First-principles data

MgO in Fm-3m, Ga on Mg's site next to interstitial H, charge -1, spin 1/2, about C3v symmetry, nucleus: Mg with 6 O at 2.01 to 2.12 Å, 4.29 Å from the atom with the most spin, mean of 3 alike; PBEsol on HSE06 geometries (remark: this charge is never the stable one); ²⁵Mg nuclear quadrupole coupling constant -4.25 MHz; spin-up minus spin-down electron count in the atom's Voronoi cell 0.011 electrons